Calculated properties

- A15 Nb3Au, W_Nb defect, 1 out of 24: r²SCAN lattice constant a 5.209 Å, avg. dopant–NN distance (14 neighbors) 3.006 Å, relative change in volume per atom -0.442 %
- GaAlNAs (Pmn21), Sn substituting for Al, 1 in 8: SCAN electronic density of states near the Fermi level (within about 0.4 eV) 0.118 states/eV per atom
- AuSb3Se3 (P2_1/m), Bi_Sb defect (next to 2 Au and 3 Se), 1 out of 12: GGA-PBEsol electronic density of states near the Fermi level (within about 0.4 eV) 0.362 states/eV per atom
- Rb2FeSe2O6 (R-3m), O_i× defect, pure-element reservoirs, 44-atom supercell: r²SCAN E_f -0.46 eV
- Mo4SSe3Te4 (P1), V_Mo× defect (next to 2 S, 2 Se and 2 Te), pure-element reservoirs, 24-atom supercell: SCAN+rVV10 (remark: doubtful: it includes the strain energy of another functional's geometry) E_f 4.23 eV
- Sc4InGaN2 (P-6m2): LDA electronic density of states near the Fermi level (within about 0.4 eV) 0.541 states/eV per atom
- MgH2OCl2(001) surface (Pnma), t_film = 5.6 Å: HSE12 electron affinity 1.36 eV
- ScCrO4 (I41/amd), W substituting for Cr, 1 in 6: HSE12 electronic density of states near the Fermi level (within about 0.4 eV) 0.000 states/eV per atom, total magnetic moment per cell 6 μB, maximum local spin moment 1.621 μB
- MgSc2SnO6 (R3), Ag_Mg defect, 1 out of 4: LDA total magnetic moment per cell 0.999 μB, maximum local spin moment 0.409 μB
- Zr4CuAu3In4 (P-43m): HSE median optical transition energy 2.110 eV
- Ba4GaO (Pmn21), (100) surface, 10.6 Å film: vdW-DF3-opt2 (remark: doubtful: it includes the strain energy of another functional's geometry) γ_surf 0.34 J m-2
- Hg3As2Cl2 (P-1), neutral Cl vacancy, 35-atom cell: HSE06+D3(BJ) calculated occupied-unoccupied gap 0.880 eV, total magnetic moment per cell 1 μB, maximum local spin moment 0.418 μB